With r2SCAN+rVV10, we obtain for Al2CaBr8 in C2/c a volume per atom of 32.3 Å^3/atom. With r2SCAN, we obtain for InCu2Yb2 in P4/mbm a volume per atom of 20.9 Å^3/atom. Calculations on ThSbSe in P4/nmm with r2SCAN+rVV10 yield a volume per atom of 26.6 Å^3/atom. Calculations on CsZnInCl4 in P21/m with r2SCAN+rVV10 yield a volume per atom of 29.6 Å^3/atom. With r2SCAN, we obtain for Sn2ZnHo in P4/nmm a volume per atom of 22.8 Å^3/atom. With r2SCAN, we obtain for Pt4RuNi5 in P4/mmm a volume per atom of 12.9 Å^3/atom. Calculations on Sc6Cu2Ga in Immm with r2SCAN yield a volume per atom of 20.3 Å^3/atom. With r2SCAN+U, we obtain for PuBa3O6 in P21/c a volume per atom of 18.3 Å^3/atom.